Crystal; System; Functional; Remark; Result
clean GaAs(001) with the c(4×4)β reconstruction; neutral P atom on As's site, cell cross-section 1.28 nm² parallel to the surface; rev-vdW-DF2//r²SCAN+rVV10; r2SCAN+rVV10 missed its lab check; "segregation energy from the eighth atomic layer to the top atomic layer (negative if favourable) 0.41 eV; segregation energy from the eighth atomic layer to the second atomic layer (a fourfold site next to two anions) (negative if favourable) 0.11 eV; segregation energy from the eighth atomic layer to the second atomic layer (a threefold site next to one anion) (negative if favourable) 0.27 eV; segregation energy from the eighth atomic layer to the fourth atomic layer (negative if favourable) -0.09 eV; segregation energy from the eighth atomic layer to the sixth atomic layer (negative if favourable) 0.01 eV"
H-covered diamond(111); neutral Sn atom on C's site, calculated in a cell of 0.88 square nanometers; HSE06-D3(BJ)//r²SCAN+rVV10; "r2SCAN+rVV10 missed its lab check; includes a rearrangement of the surface"; "segregation energy from the eighth atomic layer to the top atomic layer (negative if favourable) -6.45 eV; segregation energy from the eighth atomic layer to the second atomic layer (negative if favourable) -4.16 eV; segregation energy from the eighth atomic layer to the third atomic layer (negative if favourable) -1.73 eV; segregation energy from the eighth atomic layer to the fourth atomic layer (negative if favourable) -0.30 eV"
H-covered Si(111); neutral Sb atom on Si's site, 1.15 nm² cell; HSE06-D3(BJ)//r²SCAN+rVV10; r2SCAN+rVV10 missed its lab check; "segregation energy from the eighth atomic layer to the top atomic layer (negative if favourable) 0.51 eV; segregation energy from the eighth atomic layer to the second atomic layer (negative if favourable) 0.17 eV; segregation energy from the eighth atomic layer to the third atomic layer (negative if favourable) 0.04 eV; segregation energy from the eighth atomic layer to the fourth atomic layer (negative if favourable) 0.03 eV; segregation energy from the eighth atomic layer to the top atomic layer, with that site's H gone to the gas as ½ H2 (negative if favourable) -0.85 eV"